[PBEsol] ZrCo6Pb4Si2 (P-6m2, No. 187): formation enthalpy = 0.09 eV/atom